{"formula": "CoNi2Ag", "sg": "#166", "xc": "r2SCAN meta-GGA", "remark": "without LO-TO splitting", "top optical phonon [cm-1]": 288}
{"formula": "baddeleyite-type NbNO", "sg": "P21/c", "xc": "DFT (PBEsol)", "remark": "without LO-TO splitting", "top optical phonon [cm-1]": 794}